Computed values

Within PBEsol, Cu2Cs2Br3Cl3 (Fmm2, No. 42) (on the lattice of Cs2Au2Br3Cl3) is found to have a mean distance to the nearest neighbour of 2.537 Å and a mean distance from the Cu site to its first shell of neighbours of 2.264 Å.